DFT results

[r²SCAN] 4H-SiC, Br-on-C substitution, 4H host, defect with net charge +3 on the hexagonal carbon lattice site: displacement of Br from the lattice site = 0.02 Å
[r²SCAN] diamond-cubic Ge (Fd-3m), Br on Ge's site, charge +1 (remark: rough, as its electronic state depends on the k-points): displacement of Br from the lattice site = 0.14 Å